Computed values

compound; case; theory; result
gas-phase formation of Ru(CH3)2Cl2 and Al(CH3)2Cl from Ru(CH3)Cl3 and Al(CH3)3 via ligand exchange; -; ωB97X-D3(BJ); "Ru-C distance (new bond, first product) 2.01 Å; BO_Mayer(Ru–C) of the new bond in product 1 1.08; Hirshfeld charge of Ru in the first product 0.53 e; Al–Cl internuclear separation for the new bond in the second-listed product 2.11 Å; Mayer's bond order for the new aluminum-chlorine bond in the second-listed product 1.14; q_Hirshfeld(Al) in product 2 0.58 e"
gas-phase ethyl/hydride exchange between CpRu(CO)2(C2H5) and SiH(CH3)3, forming CpRu(CO)2H and Si(CH2CH3)(CH3)3; -; ωB97X-D3(BJ); "d(Ru-C) for the reacting bond of reactant 1 2.13 Å; MBO(Ru–C) for the reacting bond in the first reactant 0.91; Hirshfeld atomic charge on ruthenium in reactant 1 0.33 e; length of the reacting Si–H bond in the second reactant 1.49 Å; MBO(Si–H) for the reacting bond in the second reactant 0.94; net atomic charge of Si in the second reactant from Hirshfeld analysis 0.36 e"
the gas-phase protolysis Ru(dmpd)2 + CH3OH → Ru(CH3O)(dmpd) + Hdmpd; Hdmpd: 2,4-dimethyl-1,3-pentadiene, dmpd: 2,4-dimethylpentadienyl; ωB97X-D3(BJ); "d(Ru-C) for the reacting bond of reactant 1 2.15 Å; MBO(Ru–C) for the reacting bond in the first reactant 2.79; Hirshfeld atomic charge on ruthenium in reactant 1 0.38 e; length of the reacting H–O bond in the second reactant 0.96 Å; MBO(H–O) for the reacting bond in the second reactant 0.98"
an intermediate of the gas-phase protolysis Ru(CH2CHCH2)2(cod) + HCl → Ru(CH2CHCH2)(cod)Cl + CH3CHCH2; "singlet, whose only reacting bonds are the old Ru-C and the new H-C; cod: 1,5-cyclooctadiene"; ωB97X-D3(BJ); "length of the Ru–C bond that is cleaved in the reaction 2.16 Å; ruthenium-carbon bond order from Mayer analysis for the bond that the reaction breaks 1.45; length of the H–Cl bond that is cleaved in the reaction 2.18 Å; hydrogen-chlorine bond order from Mayer analysis for the bond that the reaction breaks 0.25; Ru-Cl bond distance (bond that forms during the reaction) 3.82 Å; bond order (Mayer) of the Ru–Cl bond formed on going from reactants to products 0.06"
transition state of the gas-phase reaction Ru(C2H5)Cp(CO)2 + Si(OH)3(Si(OH)3) → Ru(Si(OH)3)Cp(CO)2 + Si(OH)3(CH2CH3); "singlet path; second reactant: a molecular model of an oxygen vacancy, which is an Si-Si bond; surface modeled: silica"; ωB97X-D3(BJ); "breaking Ru–C bond length 3.04 Å; bond order (Mayer) of the Ru–C bond undergoing cleavage 0.10; Si···Si distance (breaking bond) 2.52 Å; Si-Si Mayer bond order (breaking bond) 0.80; Ru-Si distance (forming bond) 3.55 Å; Mayer bond order of the forming Ru-Si bond 0.10"